First-principles data

formula	system	functional	remark	energy relative to the wurtzite phase [meV per formula unit]
NaCl-type GaN with 8.33% Ca and 8.33% Ti substitution on the cation sublattice	relaxed lattice parameters and positions (zero stress), one Ga<sub>40</sub>Ca<sub>4</sub>Ti<sub>4</sub>N<sub>48</sub> SQS, no configurational averaging	r²SCAN+rVV10	this method missed its lab check	613.2
h-BN-like GaN with 18.8% Ti and 6.25% compensating vacancies on the cation sublattice, constrained to be planar	relaxed lattice parameters and positions (zero stress), one Ga<sub>36</sub>Ti<sub>9</sub>N<sub>48</sub> SQS, no configurational averaging	DFT-r2SCAN	not checked against measurements	284.2
layered hexagonal (held flat) Al0.75Sc0.25N with Ga on 8.33% of the cation sites	stress-free, one quasi-random Al32Sc12Ga4N48 cell	DFT-PBEsol	not checked against measurements	101.5
layered hexagonal (held flat) GaN with Yb on 25% of the cation sites	stress-free, one quasi-random Ga36Yb12N48 cell	DFT-r2SCAN	not checked against measurements	308.3
rs-GaN with 41.7 cation% Sc	relaxed lattice parameters and positions (zero stress), one Ga<sub>28</sub>Sc<sub>20</sub>N<sub>48</sub> SQS, no configurational averaging	r²SCAN+rVV10	this method missed its lab check	192.6
zinc blende Ga<sub>0.75</sub>Sc<sub>0.25</sub>N doped with 25% Al on the cation sites	relaxed lattice parameters and positions (zero stress), one Ga<sub>24</sub>Sc<sub>12</sub>Al<sub>12</sub>N<sub>48</sub> SQS, no configurational averaging	DFT-PBEsol	not checked against measurements	53.9
La-doped layered hexagonal AlN (16.7% of cation sites, layers held flat)	relaxed lattice parameters and positions (zero stress), one Al<sub>40</sub>La<sub>8</sub>N<sub>48</sub> SQS, no configurational averaging	DFT-PBEsol	not checked against measurements	277.0
NaCl-type GaN with 4.17% Zn and 4.17% Si substitution on the cation sublattice	relaxed lattice parameters and positions (zero stress), one Ga<sub>44</sub>Zn<sub>2</sub>Si<sub>2</sub>N<sub>48</sub> SQS, no configurational averaging	DFT-PBEsol	the same calculation in r2SCAN+rVV10 missed its lab check	843.5